Computed values

formula	system	theory	remark	result
amorphous oxide with a metal composition of In:Ga:Zn = 4:2:3	O atom (bonded to 2 In and 1 Zn; 2.72 Å from the defect) at an O vacancy holding one H (charge -1; as H on metal; the missing O was bonded to 3 In and 1 Zn; nearest metals In at 2.0 Å, In at 2.0 Å, Zn at 2.3 Å, In at 2.7 Å and Zn at 3.2 Å)	r2SCAN	such values missed their lab check; a learned potential made the glass; it may ionize in a larger cell; metals trap two of the electrons, and in HSE06 such forms are almost never as stable as charge +1	¹⁷O quadrupole coupling C_Q (eQV_zz/h) 5.01 MHz; electric field gradient asymmetry parameter 0.29
reaction ZrCp2Cl2* → ZrCpCl2* + (Cp)* on Si-terminated ZrSi2(021) (axes c < a < b)	-	harmonic transition-state theory on RPBE//rev-vdW-DF2	the barrier may be far too high, as the path may not begin at the reactant's lowest pose; the saddle is mainly another motion than the bond's breaking; the reactant is unbound in this method, so this means little	log10 of the forward rate constant in s⁻¹ at 200 °C 3.2; log10 of the forward rate constant in s⁻¹ at 300 °C 4.9; log10 of the forward rate constant in s⁻¹ at 400 °C 6.1
HCOOH* → COOH* + H* on Ru(10-15) at a DMPD precoverage of 1.2 nm⁻²	1.69 nm² cell, dmpd: 2,4-dimethylpentadienyl	r2SCAN+rVV10//rev-vdW-DF2	the same calculation in rev-vdW-DF2 missed its lab check on clean surfaces' barriers	Ea from the adsorbed reactant 0.43 eV; reverse barrier referenced to the products adsorbed separately 1.05 eV
Si(100)-(2×1), with one H on each dimer atom	band of the symmetric Mo-O stretch of O bonded to Mo (one mode per cell) at the reacting site after the step Si-H* + MoO2Cl2 → Si-MoO2Cl* + HCl, 1.2 nm² cell	PBEsol	not checked against measurements; another conformer than in r2SCAN+rVV10; the product may have lower forms	per-cell infrared absorption intensity for light polarized normal to the surface 17 km/mol